Task: estimate the DFT (r2SCAN) result for tetragonal V5Sb4 [No. 87].
Answer: compliances at 0 K (S11 + S12) 7.75 1/TPa, compliances at 0 K (S13) -2.40 1/TPa and compliances at 0 K (S33) 10.5 1/TPa

Q: What does DFT (r2SCAN) give for LaMg2Pd [Cmcm]?
A: The compliances at 0 K (S11) is 28.0 1/TPa, the compliances at 0 K (S22) is 13.5 1/TPa, the compliances at 0 K (S33) is 24.9 1/TPa, the compliances at 0 K (S12) is -7.04 1/TPa, the compliances at 0 K (S13) is -16.1 1/TPa and the compliances at 0 K (S23) is -1.03 1/TPa.

Task: estimate the r²SCAN+rVV10 result for rhombohedral Sb4Te3 [No. 166].
Answer: compliances at 0 K (S11 + S12) 13.9 1/TPa, compliances at 0 K (S13) -9.86 1/TPa and compliances at 0 K (S33) 44.2 1/TPa

Q: What does DFT (r2SCAN) give for Ta3AlC2 [P63/mmc]?
A: The compliances at 0 K (S11 + S12) is 2.05 1/TPa, the compliances at 0 K (S13) is -0.71 1/TPa and the compliances at 0 K (S33) is 3.05 1/TPa.

Task: estimate the DFT (r2SCAN) result for hexagonal Co3Ru [No. 187].
Answer: compliances at 0 K (S11 + S12) 2.11 1/TPa, compliances at 0 K (S13) -0.73 1/TPa and compliances at 0 K (S33) 2.97 1/TPa

Task: estimate the DFT (r2SCAN) result for rhombohedral Ba4IrO6 [No. 167].
Answer: compliances at 0 K (S11 + S12) 6.29 1/TPa, compliances at 0 K (S13) -1.98 1/TPa and compliances at 0 K (S33) 7.13 1/TPa

Q: What does DFT (r2SCAN) give for Ir2Si [Pnma]?
A: The compliances at 0 K (S11) is 4.20 1/TPa, the compliances at 0 K (S22) is 3.35 1/TPa, the compliances at 0 K (S33) is 4.97 1/TPa, the compliances at 0 K (S12) is -0.90 1/TPa, the compliances at 0 K (S13) is -2.16 1/TPa and the compliances at 0 K (S23) is -1.51 1/TPa.

Task: estimate the DFT (r2SCAN) result for wurtzite-derived Zn2PN3.
Answer: compliances at 0 K (S11) 3.57 1/TPa, compliances at 0 K (S22) 3.80 1/TPa, compliances at 0 K (S33) 3.18 1/TPa, compliances at 0 K (S12) -1.16 1/TPa, compliances at 0 K (S13) -0.63 1/TPa and compliances at 0 K (S23) -0.85 1/TPa